DFT results

Na$_{2}$InAgH$_{4}$O$_{4}$ (space group I-42m, no. 121)
functional: DFT (PBE)
remark: doubtful: the cell and its end members may not have kept one structure
ΔH$_{mix}$ relative to NaInH$_{2}$O$_{2}$ (C2) and NaAgH$_{2}$O$_{2}$ (C2): 13.08 meV/atom